First-principles data

DFT-r2SCAN predicts that orthorhombic yttrium molybdate (Pbcn, No. 60) has an average volume of yttrium atoms by Bader partitioning of 12.8 Å^3, an average volume of molybdenum atoms by Bader partitioning of 11.5 Å^3 and an average volume of oxygen atoms by Bader partitioning of 19.7 Å^3. DFT-r2SCAN predicts that AlB2Mn5Zr2 (P4/mbm, No. 127) has an average volume of zirconium atoms by Bader partitioning of 13.2 Å^3, an average volume of manganese atoms by Bader partitioning of 13.4 Å^3, an average volume of aluminum atoms by Bader partitioning of 13.0 Å^3 and an average volume of boron atoms by Bader partitioning of 10.7 Å^3.